compound & symmetry & system & theory & result \\
\hline
Zr5Cu2Al & I4/mmm & - & PET-OMat-S (machine-learned potential) & second-order elastic constant C44 59.16 GPa; Poisson's ratio (Hill) 0.328; longitudinal sound velocity v_l (polycrystalline) 4.807 km/s; S-wave velocity of the polycrystalline material 2.433 km/s; Debye temperature from elastic wave velocities 303.6 K \\
tetragonal BiO4Y & I4_1/amd, no. 141 & -2.4% biaxial strain in the (001) plane, other dimensions held & PET-OMat-S (machine-learned potential) & E_strained − E_unstrained 13.61 meV per atom; mean biaxial stress (tension positive) -5.890 GPa \\